According to HSE06 hybrid DFT, the F–C complex (FO–CO) in o-hafnium dioxide in #29 (ground-state structure at each charge state q) (remark: not checked against measurements) has a lowest principal value of the elastic dipole (positive if it expands the crystal) (charge -1, Fermi level at the valence band top) of 3.4 eV, a middle principal value of the elastic dipole (positive if it expands the crystal) (charge -1, Fermi level at the valence band top) of 12.9 eV and a highest principal value of the elastic dipole (positive if it expands the crystal) (charge -1, Fermi level at the valence band top) of 14.6 eV.
At the r2SCAN meta-GGA level, a Ga interstitial (Ga_i) in quartz (silicon(IV) oxide) in #154 (at the lowest point of the migration energy curve) (remark: not checked against measurements) shows a lowest principal value of the elastic dipole (positive if it expands the crystal) (charge +1, Fermi level at the valence band top) of 3.5 eV, a middle principal value of the elastic dipole (positive if it expands the crystal) (charge +1, Fermi level at the valence band top) of 6.4 eV and a highest principal value of the elastic dipole (positive if it expands the crystal) (charge +1, Fermi level at the valence band top) of 11.1 eV.
According to HSE06 hybrid DFT, Ti replacing Si (TiSi) in 4H-carborundum (ground-state structure at each charge state q) (remark: not checked against measurements) has a lowest principal value of the elastic dipole (positive if it expands the crystal) (charge 0) of 4.9 eV, a middle principal value of the elastic dipole (positive if it expands the crystal) (charge 0) of 8.8 eV and a highest principal value of the elastic dipole (positive if it expands the crystal) (charge 0) of 8.8 eV.
At the HSE06 hybrid DFT level, a H interstitial (H_i) in theta-aluminium oxide (ground-state structure at each charge state q) (remark: not checked against measurements) shows a lowest principal value of the elastic dipole (positive if it expands the crystal) (charge +1, Fermi level at the valence band top) of -0.9 eV, a middle principal value of the elastic dipole (positive if it expands the crystal) (charge +1, Fermi level at the valence band top) of 3.5 eV and a highest principal value of the elastic dipole (positive if it expands the crystal) (charge +1, Fermi level at the valence band top) of 6.2 eV.